DFT results

formula	space group	system	method	remark	substitution energy E_sub [eV]
cubic Ba1 Hf1 Na1 Nb1 O6	F-43m	Ta_Nb defect, substituted fraction x = 1/4	DFT-PBEsol	doubtful	-0.62
tetragonal Ba1 La1 O5 Ti2	P4/mmm	K_Ba defect, substituted fraction x = 1/4	PET-OMAD-S (machine-learned potential)	-	1.31
tetragonal Ge2 Sn1	I41/amd	In_Sn defect, substituted fraction x = 1/10	DFT-PBEsol	-	0.33
L12 Pt3In	-	Bi_In defect, substituted fraction x = 1/8	DFT-r2SCAN	-	1.33
tetragonal Au1 O1 Y1	P4/nmm	La_Y defect, substituted fraction x = 1/8	N12	-	0.13
tetragonal germanium dioxide	-	Ta_Ge defect, substituted fraction x = 1/8	DFT-r2SCAN	-	-2.26
monoclinic Cd1 S2 Te2 Zn3	Cm	Ag_Zn defect (site 6 of 6), substituted fraction x = 1/12	MACE-MPA-0+D3(BJ) (machine-learned potential)	-	0.91
tetragonal Ag6 O8 S1 Si1	I41/amd	Hg_Ag defect (5-fold site), substituted fraction x = 1/12	MACE-MPA-0 (machine-learned potential)	-	0.09